Simulation summary

According to DFT (r2SCAN), Ta5Cu4Ge4 in I4/m has a magnitude of e²qQ/h at the Ge site of 12.1 MHz and a highest ν_NQR(Ge) of 2.01 MHz. According to DFT (r2SCAN), Ba2CaMg3F12 in #166 has a magnitude of e²qQ/h at the Ca site of 4.25 MHz, a highest ν_NQR(Ca) of 0.912 MHz, a principal EFG component Vzz at the Mg site of 1.21 ×10²¹ V/m², an electric field gradient asymmetry η at the magnesium nucleus of 0.40, a magnitude of e²qQ/h at the Mg site of 5.82 MHz and a highest ν_NQR(Mg) of 1.70 MHz.